Computed values

[transition-state theory on RPBE//r²SCAN+rVV10] H-covered Si(110), reaction GeCl2(g) + H* → GeHCl2* (insertion in a surface bond) at a surface Si atom, 1.25 nm² cell (remark: not checked against measurements): lg(r/s⁻¹) per free surface site, gas → TS, 1 Torr, 400 °C = -10.5, lg(r/s⁻¹) per free surface site, gas → TS, 1 Torr, 600 °C = -7.7, lg(r/s⁻¹) per free surface site, gas → TS, 1 Torr, 800 °C = -5.9, lg(r/s⁻¹) per free surface site, gas → TS, 1 Torr, 1000 °C = -4.7